Compound	Symmetry	Functional	Bulk elastic modulus [GPa]
CsLiZrBr₄Cl₂	No. 5	DFT (PBEsol)	12
Li₂MgZnSb₂	No. 115	PET-OMat-S (machine-learned potential)	38
W2MoC3	Cm	PET-OMat-S (machine-learned potential)	366
InGa₃Sb₂As₂	No. 160	PET-MAD-S 1.6 (machine-learned potential)	54